First-principles data

* Y4BeI5 (C2/m): r2SCAN+rVV10 mean Bader charge (Y) 1.54 e, mean Bader charge (Be) -2.28 e, mean Bader charge (I) -0.78 e
* Ba2Pt4Ga3Sn (P-4m2): DFT (r2SCAN) mean Bader charge (Ba) 1.31 e, mean Bader charge (Pt) -1.15 e, mean Bader charge (Ga) 0.48 e, mean Bader charge (Sn) 0.53 e
* triclinic VO2 (P-1): r2SCAN+U mean Bader charge (V) 2.16 e, mean Bader charge (O) -1.08 e
* rhombohedral K2LaInI6 (R3): r2SCAN+rVV10 mean Bader charge (K) 0.84 e, mean Bader charge (La) 1.89 e, mean Bader charge (In) 0.66 e, mean Bader charge (I) -0.71 e
* tetragonal Ba2Au3InBi4 (P-4m2): r2SCAN+rVV10 mean Bader charge (Ba) 1.34 e, mean Bader charge (Au) -0.79 e, mean Bader charge (In) 0.13 e, mean Bader charge (Bi) -0.11 e
* monoclinic Y4NBr3Cl2 (C2/m): r2SCAN+rVV10 mean Bader charge (Y) 1.57 e, mean Bader charge (N) -2.20 e, mean Bader charge (Br) -0.82 e, mean Bader charge (Cl) -0.81 e
* hexagonal FeNi (P-6m2): DFT (r2SCAN) mean Bader charge (Fe) 0.21 e, mean Bader charge (Ni) -0.21 e
* Mn3PSe8 (R-3m): r2SCAN+rVV10 mean Bader charge (Mn) 1.13 e, mean Bader charge (P) 0.52 e, mean Bader charge (Se) -0.49 e
* Zr4Mo2C3P3 (C2/c): DFT (r2SCAN) mean Bader charge (Zr) 1.83 e, mean Bader charge (Mo) 1.12 e, mean Bader charge (C) -1.87 e, mean Bader charge (P) -1.32 e
* orthorhombic Sr2YInS5 (Cmc2_1): DFT (r2SCAN) mean Bader charge (Sr) 1.56 e, mean Bader charge (Y) 2.02 e, mean Bader charge (In) 1.34 e, mean Bader charge (S) -1.30 e
* triclinic C15H14N2O2S (P-1): r2SCAN+rVV10 mean Bader charge (C) 0.22 e, mean Bader charge (H) 0.13 e, mean Bader charge (O) -1.19 e, mean Bader charge (N) -1.33 e, mean Bader charge (S) -0.03 e
* Mn3Si2Te6 (P-31c): r2SCAN+rVV10 mean Bader charge (Mn) 1.01 e, mean Bader charge (Si) 0.73 e, mean Bader charge (Te) -0.75 e
* C14H18Cl2N2Pd (P-1): r2SCAN+rVV10 mean Bader charge (N) -1.27 e, mean Bader charge (H) 0.06 e, mean Bader charge (Pd) 0.74 e, mean Bader charge (C) 0.13 e, mean Bader charge (Cl) -0.57 e
* Hf3CoSi3 (C2/m): DFT (r2SCAN) mean Bader charge (Hf) 1.43 e, mean Bader charge (Co) -0.81 e, mean Bader charge (Si) -1.16 e
* orthorhombic RaTa6O16 (Amm2): DFT (r2SCAN) mean Bader charge (Ra) 1.67 e, mean Bader charge (Ta) 3.07 e, mean Bader charge (O) -1.26 e
* cubic TiRuTe (F-43m): DFT (r2SCAN) mean Bader charge (Ti) 1.39 e, mean Bader charge (Ru) -1.02 e, mean Bader charge (Te) -0.37 e
* tetragonal Sc2Zr2BiSb (I4mm): DFT (r2SCAN) mean Bader charge (Sc) 1.40 e, mean Bader charge (Zr) 0.50 e, mean Bader charge (Bi) -1.85 e, mean Bader charge (Sb) -1.96 e
* triclinic C15H17N3O3S (P-1): r2SCAN+rVV10 mean Bader charge (C) 0.32 e, mean Bader charge (H) 0.10 e, mean Bader charge (O) -1.18 e, mean Bader charge (N) -0.98 e, mean Bader charge (S) -0.08 e
* triclinic RbAg2IrCl8 (P-1): r2SCAN+rVV10 mean Bader charge (Rb) 0.88 e, mean Bader charge (Ag) 0.75 e, mean Bader charge (Ir) 1.20 e, mean Bader charge (Cl) -0.45 e
* tetragonal HfP2S8 (P-4n2): r2SCAN+rVV10 mean Bader charge (Hf) 2.16 e, mean Bader charge (P) 1.61 e, mean Bader charge (S) -0.67 e
* orthorhombic MgAg3Sn (Cmcm): DFT (r2SCAN) mean Bader charge (Mg) 1.58 e, mean Bader charge (Ag) -0.37 e, mean Bader charge (Sn) -0.46 e
* monoclinic In2VF6 (P2_1/c): r2SCAN+U mean Bader charge (In) 1.24 e, mean Bader charge (V) 2.11 e, mean Bader charge (F) -0.76 e
* cubic Sc2Rh (Fd-3m): DFT (r2SCAN) mean Bader charge (Sc) 1.29 e, mean Bader charge (Rh) -2.32 e
* tetragonal NiPd2Zn3 (P4/mmm): DFT (r2SCAN) mean Bader charge (Ni) -0.25 e, mean Bader charge (Pd) -0.46 e, mean Bader charge (Zn) 0.39 e
* orthorhombic Rh6Zn5Sb (Immm): DFT (r2SCAN) mean Bader charge (Rh) -0.52 e, mean Bader charge (Zn) 0.49 e, mean Bader charge (Sb) 0.70 e
* monoclinic Ti4Mo2C3Sb3 (C2/c): DFT (r2SCAN) mean Bader charge (Ti) 1.50 e, mean Bader charge (Mo) 0.91 e, mean Bader charge (C) -1.84 e, mean Bader charge (Sb) -0.77 e
* rhombohedral Sc3VO6 (R-3): r2SCAN+U mean Bader charge (Sc) 2.09 e, mean Bader charge (V) 1.95 e, mean Bader charge (O) -1.37 e
* hexagonal LiNb2B6 (P6/mmm): DFT (r2SCAN) mean Bader charge (Li) 0.87 e, mean Bader charge (Nb) 1.51 e, mean Bader charge (B) -0.65 e
* monoclinic NiVSe4 (Cm): r2SCAN+rVV10 mean Bader charge (Ni) 0.52 e, mean Bader charge (V) 1.41 e, mean Bader charge (Se) -0.48 e
* orthorhombic VWB2 (Amm2): DFT (r2SCAN) mean Bader charge (V) 1.17 e, mean Bader charge (W) 0.67 e, mean Bader charge (B) -0.92 e
* monoclinic MnFe3Ga (P2_1/m): DFT (r2SCAN) mean Bader charge (Mn) 0.30 e, mean Bader charge (Fe) -0.04 e, mean Bader charge (Ga) -0.19 e
* antiperovskite Co3CuN: DFT (r2SCAN) mean Bader charge (Co) 0.51 e, mean Bader charge (Cu) -0.11 e, mean Bader charge (N) -1.42 e